Simulation summary

Q: What does DD-RSH-CAM give for a palladium atom occupying a silicon lattice site in 3C-SiC?
A: The Pd–C nearest-neighbour bond length for charge -1 is 2.08 Å and the off-center displacement of Pd (charge state -1) is 0.01 Å.

Q: What does DD-RSH-CAM give for a palladium substitutional in C (Fd$\bar{3}$m, no. 227)?
A: The Pd–C nearest-neighbour bond length for charge +2 is 1.83 Å, the off-center displacement of Pd (charge state +2) is 0.03 Å, the Pd–C nearest-neighbour bond length for charge +1 is 1.84 Å, the off-center displacement of Pd (charge state +1) is 0.10 Å, the Pd–C nearest-neighbour bond length for charge 0 is 1.81 Å and the off-center displacement of Pd (charge state 0) is 0.24 Å.